First-principles data

At the r²SCAN+D4 level, rhombohedral PtHfSe$_2$S$_2$ [R$\bar{3}$m] shows a shear modulus of 19.5 GPa and an elastic modulus of 49.5 GPa.
At the r²SCAN level, rhombohedral CuTaO$_3$ [R$\bar{3}$c] shows a shear modulus of 74 GPa and an elastic modulus of 201 GPa.
According to r²SCAN, Li2PtF6 [P-31m] has a shear modulus of 37.4 GPa and an elastic modulus of 94.4 GPa.
At the r²SCAN level, orthorhombic GdMnNiB$_6$ [Imm2] shows a shear modulus of 150 GPa and an elastic modulus of 368 GPa.